DFT results

When the reaction chd* → cyclo[CH2CHCHCHCHCH]* + H* on Ru(0001) precovered with 1.3 cod per nm² (1.59 nm² cell, chd: 1,3-cyclohexadiene, cod: 1,5-cyclooctadiene) is calculated with r2SCAN+rVV10//rev-vdW-DF2 (remark: the same calculation in rev-vdW-DF2 missed its lab check on clean surfaces' barriers; an adsorbed state may be short-lived; the top lies below the separated reactants or products), the Ea from the adsorbed reactant is -0.02 eV.

When cyclo[CCCH2CH2CH(O)CCHCH]* → CHCHCCH(O)CH2CH2CC* on Ir(100) is calculated with r2SCAN+rVV10//rev-vdW-DF2 (remark: the same calculation in rev-vdW-DF2 missed its lab check), the Ea from the adsorbed reactant is 0.82 eV.

We ran rev-vdW-DF2 on Al–acac bond scission in Al(acac)(CH3)2* yielding Al(CH3)2* + acac* on Mo(111) (acac: acetylacetonate) (remark: this method missed its lab check) and found that its Ea from the adsorbed reactant is 0.55 eV and its apparent activation energy relative to the gas-phase reactant is -2.87 eV.

When the reaction HCOOH* → COOH* + H* on Rh(111) precovered with 1.3 acac per nm² (1.57 nm² cell, acac: acetylacetonate) is calculated with optB88-vdW//rev-vdW-DF2 (remark: the same calculation in rev-vdW-DF2 missed its lab check on clean surfaces' barriers), the Ea from the adsorbed reactant is 0.59 eV and the Ea of the reverse step, with the products adsorbed apart as the reference is 1.22 eV.

We ran r2SCAN+rVV10//rev-vdW-DF2 on dissociation of adsorbed NH3 into NH2* and H* on Al-terminated NiAl(100) (remark: the same calculation in rev-vdW-DF2 missed its lab check) and found that its Ea from the adsorbed reactant is 0.96 eV and its apparent activation energy relative to the gas-phase reactant is -0.47 eV.